DFT results

Calculations on the (110) surface of zinc-blende GaN [F-43m] (7.9 Å film) with DFT-PBE (remark: doubtful: it includes the strain energy of another functional's geometry) yield an E_surf of 1.83 J/m^2.
With PW91, we obtain for Pt₂YZr [Amm2, #38] (remark: doubtful: it includes the strain energy of another functional's geometry) a formation energy per atom of -1.15 eV/atom.
Calculations on Sn2Mo2S7Se [Pm] with r2SCAN+rVV10 yield a DOS within ~0.4 eV of E_F of 0.323 states/eV per atom.
Calculations on a neutral oxygen interstitial in Be₅O₆Zn [Cm, #8] (36-atom supercell, referenced to the pure elements) with DFT-r2SCAN yield a formation energy of 2.19 eV.
Calculations on MoSSe [Imm2] with PBE+D3(BJ) yield a directional harmonic mean hole mass ⟨1/m_h*⟩⁻¹ of 0.824 m_e.
With HSE03, we obtain for a chalcopyrite CuInTe₂(110) slab (film 8.9 angstroms in thickness) an ionization potential of 5.18 eV.
Calculations on an iodine substitutional on selenium (site 1 of 2) in Ga₂SSe [P3m1, #156] (sublattice concentration 1/8) with PBE+D3(BJ) (remark: doubtful: the moment doesn't fit the electron count, so bands are partly filled on this k-mesh) yield a calculated largest energy gap near the Fermi level of 0.598 eV and a calculated occupied-unoccupied gap of 0.000 eV.
With DFT-PBEsol, we obtain for a Cd₂SeTe(112̄0) slab [P3m1, #156] (film 4.4 angstroms in thickness) a calculated electronic band gap of 2.20 eV.
With DFT-PBEsol, we obtain for a GeHfO₄(010) slab [P2₁/m, #11] (film 5.8 angstroms in thickness) an E_surf of 0.33 J/m^2.
Calculations on Sn2Ge2TeS5 [P21] with rVV10 yield a formation energy per atom of -0.42 eV/atom.
With DFT-PBEsol, we obtain for a CoNiSi₄(110) slab [C2/m, #12] (film 10.8 angstroms in thickness) a work function φ of 5.07 eV.
With LAK, we obtain for a neutral gallium monovacancy in GaPb₃ [P6₃/mmc, #194] (supercell of 24 atoms, under gallium-rich conditions) (remark: doubtful: it includes the strain energy of another functional's geometry) a formation energy of -0.44 eV.